Zn4SnSiO8 (F-43m)
functional: SevenNet-l3i5 (machine-learned potential)
wavenumber of the lowest-lying optical phonon at the Brillouin zone centre (negative if imaginary): 70.22 1/cm

LuGa2AlO6 (Cm)
functional: MACE-MPA-0+D3(BJ) (machine-learned potential)
remark: without LO-TO splitting
highest phonon wavenumber at q = 0 (without LO–TO splitting): 806 1/cm

AlPS4 (P-42c)
functional: PBE+D3(BJ)
wavenumber of the lowest-lying optical phonon at the Brillouin zone centre (negative if imaginary): 69.41 1/cm
ε∞ (isotropic average): 4.650
direction-averaged n(0): 2.156
optical anisotropy Δn (ne − no): -0.023

Pt7Rh (P4/mmm)
functional: MACE-MPA-0 (machine-learned potential)
wavenumber of the lowest-lying optical phonon at the Brillouin zone centre (negative if imaginary): 34.39 1/cm

Ru2Ni2GeSi3 (Pm)
functional: PET-OMat-S (machine-learned potential)
VRH shear modulus G: 81.33 GPa
VRH Young's modulus: 211.2 GPa
Hill-averaged Poisson ratio: 0.298
aggregate compressional wave velocity VP: 6.176 km s⁻¹
transverse wave speed cT in a polycrystalline solid: 3.312 km s⁻¹
Debye temperature ΘD from the average sound velocity: 464.3 K

CdZn3S3Se (Cm), +1.6% biaxial strain in the (001) plane
functional: DFT (LDA)
directional harmonic mean hole mass ⟨1/mh*⟩⁻¹: 0.307 m0
strain-induced change in total energy: 3.169 meV/atom
mean biaxial stress (tension positive): 1.518 GPa

Pb4SnSe5 (I4/mmm), +3% biaxial strain parallel to (001), zero out-of-plane strain
functional: DFT-PBEsol
strain-induced change in total energy: 20.50 meV/atom
mean biaxial stress (tension positive): 3.624 GPa

Li2SiO3 (Cmc2_1), (001) biaxial strain, ε = -3.6%
functional: GW (G₀W₀@PBE)
computed bandgap: 8.56 eV